Computed values

We ran LDA on Re$_2$S$_4$Cl$_5$ in P1 (remark: doubtful) and found that its conduction-band effective mass is 3.56 mₑ.

We ran PBE on SrAl2HfO6 in R32 and found that its conduction-band effective mass is 0.62 mₑ.

When Li$_2$BiNbO$_6$ in R$\bar{3}$ is calculated with PBE, the conduction-band effective mass is 0.96 mₑ.

When SbB$_2$N$_3$ in C2/m is calculated with LDA, the conduction-band effective mass is 0.58 mₑ.

When BaPbTi$_2$O$_6$ in Amm2 ((001) biaxial strain, ε = +1.5%) is calculated with PBEsol, the conduction-band effective mass is 0.79 mₑ.

When Sc$_4$InN$_5$ in R$\bar{3}$m (uniaxially strained by +1.5% along [11$\bar{2}$0]) is calculated with r2SCAN (remark: doubtful), the conduction-band effective mass is 0.43 mₑ.

When anatase (TiO$_2$) ((100) biaxial strain, ε = +3%) is calculated with r2SCAN, the conduction-band effective mass is 0.68 mₑ. Measurements on unstrained TiO2 (anatase, I41/amd) find an electron mass of 1 m_e (single crystal).

When 2H-SnS2 in P-3m1 (+1.6% biaxial strain in the (0001) plane, other dimensions held) is calculated with LDA, the conduction-band effective mass is 0.38 mₑ.